Simulation summary

With DFT-HSE06, we obtain for Pb2Mg2Sn2Te3Se3 (space group Pm) (1 + 1 superlattice) a theoretical band gap E_g of 0.45 eV.